{"formula": "ordered Mg3PdAl0.5Ga0.5", "sg": "Pmm2", "case": "+1% uniaxial strain along [010]", "xc": "SevenNet-0 (machine-learned potential)", "remark": "doubtful: it relaxed to a cell whose proportions differ from the given one's by over 8%", "cell volume per atom [Å³/atom]": 19.6}
{"formula": "ordered Ga0.5Al0.5As0.25Sb0.75", "sg": "Pmm2", "case": "Pm order", "xc": "HSE06", "cell volume per atom [Å³/atom]": 27.5}
{"formula": "Ba2PBr", "sg": "R-3m", "xc": "PBEsol", "cell volume per atom [Å³/atom]": 35.9}
{"formula": "ordered Sr0.25Ca0.75O", "sg": "Pm-3m", "xc": "HSE06", "cell volume per atom [Å³/atom]": 14.8}